Computed values

At the r2SCAN meta-GGA level, rock-salt ScS (space group Fm-3m) shows a density of 3.61 g/cm³, an energy above competing phases of 15 meV/atom and a states at Fermi level of 0.51 per eV per atom. Experimentally, it has a density of 3.59 g/cm³ (pycnometry).